Calculated properties

Within DFT-r2SCAN, La2CuP2O (C2/m) (remark: may be too low, without LO-TO splitting) is found to have a highest phonon frequency of 449 cm-1. Within DFT-r2SCAN, ClO4Sr2V (Pbcm) is found to have a highest phonon frequency of 921 cm-1, a highest longitudinal phonon frequency at gamma of 916 cm-1, a mean phonon frequency of 315 cm-1, a Debye temperature of the mean phonon frequency of 605 K, a widest phonon gap of 352 cm-1 and a zero point energy of 58.6 meV/atom. AgMnO8P2 (C2/m) was studied in r²SCAN+U (remark: has imaginary modes; may be too low, without LO-TO splitting), where its highest phonon frequency equals 1147 cm-1. Within r²SCAN+rVV10, AuCrTe4 (P2/m) (remark: may be too low, without LO-TO splitting) is found to have a highest phonon frequency of 245 cm-1.